DFT results

[r²SCAN+rVV10] fluorinated (-111)-oriented slab of monoclinic ZrO₂ with 18.0 × 10¹⁴ fluorine atoms per cm², reaction Zr* + F* + Hhfac(g) → Zr(hfac)* + HF(g) at a top Zr atom (originally bonded to 6 F; already out on the surface, 6.4 Å from its lattice site), rebuilt surface geometry, in-plane cell area 1.33 nm² (remark: not checked against measurements; the surface has many rebuilt forms, and lower ones may exist; the surface is metastable, as it has a lower form): reaction energy of ligand uptake = -0.58 eV
[PBEsol on r²SCAN+rVV10 geometries] a free-standing (011) film of 6 cation layers cut from polar orthorhombic (Pca21) HfO2, polar axis c, with 3 H2O taken up on each face and 1 × (H⁺ taken off on the positive face and H⁺ added on the negative face) per 37 Å² cell (remark: not checked against measurements; the bare film is only metastable): ΔE per cell for H₂O uptake by the bare film (ΔE < 0 is favorable) = -9.658 eV
[HSE06-D3(BJ)] AlN(10-10) surface with each top-layer Al capped by one NH₂ and each top-layer N by one H, band of the Al-N stretch of NH2 bonded to Al (mixed with the motion of the slab's own bonds; rock of NH2 bonded to Al; 5 modes per cell) at the reacting site after the step N-H* + HfCl4 → N-HfCl3* + HCl, 0.9 nm² surface cell (remark: the product may have lower forms): average length of the bonds undergoing the stretching vibration = 1.816 Å
[r²SCAN+rVV10] α-cristobalite SiO₂(101) with a single-silanol density of 4.9 nm⁻², band of the Al-O stretch of OH bonded to Al (mixed with the Si-O stretch of OH bonded to Al and Si; one mode per cell) at the reacting site after the step Al-O-H* + Hf(NMe2)4 → Al-O-Hf(NMe2)3* + HNMe2 (earlier: AlMe3 monomer binds at O-H and loses Me as CH4, then H2O replaces the grafted group's Me with OH, releasing CH4 (twice)), 1.6 nm² surface cell (remark: not checked against measurements; the product may have lower forms): absolute IR intensity A per cell (E-field perpendicular to the surface) = 47 km/mol
[r²SCAN+rVV10] one Nb atom adsorbed on the (0001) face of Ru whose fcc hollows are saturated with H (remark: this method missed its lab check on barriers; the adatom is metastable, as it's lower once it enters or rearranges the surface; it may sink or react before it hops): activation energy for adatom hopping along the easiest direction = 0.809 eV
[r²SCAN+rVV10//rev-vdW-DF2] reaction SiH3Cl* → SiH2Cl* + H* on Si-terminated PtSi(011) (axes b < a < c) precovered with 3.8 CH2CHCH2 per nm², supercell area of 1.58 nm² (remark: the same calculation in rev-vdW-DF2 missed its lab check on clean surfaces' barriers): activation energy from the adsorbed reactant = 0.96 eV, ETS − E(separately adsorbed products) = 1.52 eV, apparent activation energy relative to the gas-phase reactant = 0.59 eV
[B3LYP-D4/C-PCM] third transition state in the aqueous cleavage of the Ge-Ge bond of Ge(GeH3)(OH)F-GeH3 (a cluster model of germanium) by OH⁻, 3 further explicit waters, etchant at 1 mol/L, associative path; at this point: H transfer: internuclear distance of the scissile Ge–Ge bond to the leaving group = 4.115 Å, magnitude of the imaginary vibrational frequency = 1406 1/cm
[BEEF-vdW on rescaled rev-vdW-DF2 geometries] Si/Ti-terminated Ti₅Si₃(0001) with one outermost Si atom replaced by Pt (remark: the same calculation in rev-vdW-DF2 missed its lab check on pure metals): Pt_Si defect formation energy with chemical potentials from solid Pt and solid Si = 0.17 eV, seg. energy (ref. like site at depth 5.1 Å, negative favors this site) = -0.47 eV